Simulation summary

crystal, case, functional, remark, "Rice-Wang change in work of separation per solute atom, solute at its most stable site on either fracture surface (negative if embrittling) [eV]", "solute-induced change in work of separation, with the solute at its most stable site on either fracture surface [J/m²]"
Ni solute at the (10-12)[1-210] symmetrical tilt grain boundary in hcp Ru, one solute atom per 0.69 nm², DFT (r2SCAN), only its sign was checked against measurements, -0.05, -0.01